| Crystal | System | Theory | Remark | 2D density of Zr(film)···N(electrode) close contacts [per nm²] | Shortest contact distance between film Zr and electrode N atoms [Å] | Average Zr(film)–N(electrode) contact distance [Å] | 2D density of Zr(film)···Ti(electrode) close contacts [per nm²] | Shortest contact distance between film Zr and electrode Ti atoms [Å] | Average Zr(film)–Ti(electrode) contact distance [Å] |
|---|---|---|---|---|---|---|---|---|---|
| (001)-oriented polar orthorhombic Hf$_{0.5}$Zr$_{0.5}$O$_2$ (space group Pca2_1) between short-circuited nitrogen-terminated TiN(111) electrodes | 8 cation planes thick, ordered alloy, rock-salt TiN strained to fit the film, abrupt single-domain model, polarization counted from cubic fluorite, with 1/2 H added for each outermost cation at its top interface, polarized toward the top interface, at the interface that the polarization points toward | r2SCAN+rVV10 | not checked against measurements; an electrode reconstructed; the film reconstructed here | 5.0 | 2.23 | 2.41 | 11.4 | 3.36 | 3.61 |